Calculated properties

With DFT (r2SCAN), we obtain for MoRu₃ (space group No. 187) a ρ(300 K) of 18 μΩ·cm.
With DFT (PBE), we obtain for NaCl-type cadmium(II) selenide an average Fermi velocity of 4.288 10⁵ m/s.